Computed values

DD-PBE0 on HSE06 geometries gives the Mg–vacancy complex (MgC–VC) in cubic diamond (C) (charge state -1, total spin 3/2, point group close to C2h) (remark: such values missed their lab check; the ground state is unsure; not corrected for spin contamination; values under 150 MHz may be the supercell's) a DSS of 574 MHz and a magnitude of the transverse zero-field splitting from dipolar spin-spin coupling alone of 10 MHz.